DFT results

Q: What does HISS give for tetragonal TaRu3Ga2 (P4/mmm) (remark: doubtful)?
A: The density of states within about 0.2 eV of the Fermi level is 0.217 states/eV per atom.

Q: What does PBEsol give for Pt2CuLi (Fm-3m)?
A: The density of states within about 0.2 eV of the Fermi level is 0.772 states/eV per atom, the mean Fermi velocity is 3.668 10⁵ m/s, the shear modulus (Hill average) is 43.46 GPa, the Young's modulus (Hill average) is 120.5 GPa, the elastic constant C11 is 188.9 GPa and the elastic constant C12 is 169.9 GPa.

Task: estimate the HSE06 result for monoclinic VNi (P21/m) (uniaxially strained by -0.8% along [010]).
Answer: density of states within about 0.2 eV of the Fermi level 0.780 states/eV per atom, mean Fermi velocity 3.777 10⁵ m/s, energy relative to the unstrained cell 0.725 meV/atom and uniaxial stress, positive in tension -2.526 GPa

Q: What does LDA give for trigonal In2Se (P-3m1) ((11-20) in-plane biaxial strain of -0.5%)?
A: The density of states within about 0.2 eV of the Fermi level is 0.299 states/eV per atom, the mean Fermi velocity is 8.982 10⁵ m/s, the energy relative to the unstrained cell is 0.306 meV/atom and the mean in-plane stress, positive in tension is -0.425 GPa.

Q: What does HSE06 give for CoPtGeSi (Pmc21)?
A: The density of states within about 0.2 eV of the Fermi level is 0.115 states/eV per atom.

Task: estimate the PBEsol result for tetragonal Ti3Mo2Cu (P4/mmm).
Answer: density of states within about 0.2 eV of the Fermi level 1.111 states/eV per atom

Q: What does HSE06 give for LaYSn2 (Amm2)?
A: The density of states within about 0.2 eV of the Fermi level is 0.535 states/eV per atom and the mean Fermi velocity is 4.746 10⁵ m/s.

Task: estimate the r2SCAN+SOC result for monoclinic Ba2MgIn3 (Cm) ((001) in-plane biaxial strain of -0.75%).
Answer: density of states within about 0.2 eV of the Fermi level 0.479 states/eV per atom

Task: estimate the PBEsol result for ZrNbN2 (P4/mmm).
Answer: density of states within about 0.2 eV of the Fermi level 0.437 states/eV per atom and mean Fermi velocity 8.522 10⁵ m/s

Q: What does rev-vdW-DF2 give for hexagonal LaRh3Al2 (P6/mmm) (fixed LaAg3Al2 cell) (remark: doubtful)?
A: The density of states within about 0.2 eV of the Fermi level is 0.779 states/eV per atom.

Q: What does SCAN give for tetragonal Pd2Cu2Zn (I4/mmm)?
A: The density of states within about 0.2 eV of the Fermi level is 0.239 states/eV per atom.

Task: estimate the HSE06 result for cubic Ca3AlO (Pm-3m).
Answer: density of states within about 0.2 eV of the Fermi level 0.511 states/eV per atom

Q: What does MS1 give for hexagonal ZrPdSn (P63mc)?
A: The density of states within about 0.2 eV of the Fermi level is 0.263 states/eV per atom and the energy relative to the F-43m structure is 71.11 meV/atom.

Task: estimate the LDA result for TaRh2 (Cmmm) (+1.6% biaxial strain in the (001) plane).
Answer: density of states within about 0.2 eV of the Fermi level 0.481 states/eV per atom

Q: What does TM give for tetragonal TaAg2Cu3 (P4mm) (under 16 GPa)?
A: The density of states within about 0.2 eV of the Fermi level is 0.488 states/eV per atom.

Q: What does r2SCAN give for tetragonal ZrMoNi2Ge4 (P4mm)?
A: The density of states within about 0.2 eV of the Fermi level is 0.487 states/eV per atom, the spin polarisation near the Fermi level is -35.42 % and the largest spin moment on one atom is 0.384 μB.

Q: What does HSE06 give for tetragonal MgWRh2 (P4/mmm)?
A: The density of states within about 0.2 eV of the Fermi level is 0.487 states/eV per atom and the mean Fermi velocity is 6.459 10⁵ m/s.

Task: estimate the mBEEF result for tetragonal RhAl (P4mm).
Answer: density of states within about 0.2 eV of the Fermi level 0.518 states/eV per atom

Task: estimate the LDA result for orthorhombic TiCu2 (Cmcm).
Answer: density of states within about 0.2 eV of the Fermi level 0.569 states/eV per atom

Q: What does LDA give for orthorhombic Pd5Zn (Cmmm)?
A: The density of states within about 0.2 eV of the Fermi level is 1.070 states/eV per atom.

Task: estimate the HSE12s result for Fe7Al2 (P-3m1) (+3.6% biaxial strain in the (0001) plane, other dimensions held).
Answer: density of states within about 0.2 eV of the Fermi level 0.405 states/eV per atom, spin polarisation near the Fermi level -45.43 %, largest spin moment on one atom 3.403 μB, energy relative to the unstrained cell 15.05 meV/atom and mean in-plane stress, positive in tension 6.774 GPa

Task: estimate the MS2 result for tetragonal WZnAl2 (I-4m2) (under 15 GPa).
Answer: density of states within about 0.2 eV of the Fermi level 0.122 states/eV per atom

Q: What does HSE06 give for tetragonal La4PdAg3 (P4/mmm)?
A: The density of states within about 0.2 eV of the Fermi level is 0.768 states/eV per atom.

Task: estimate the HSE12 result for TaNbAg (P4/nmm).
Answer: density of states within about 0.2 eV of the Fermi level 0.414 states/eV per atom